Simulation summary

* Cd2TeS [P-4m2]: PET-OMAD-S (machine-learned potential) alloy formation enthalpy from the F-43m parent compounds CdTe and CdS 35.45 meV per atom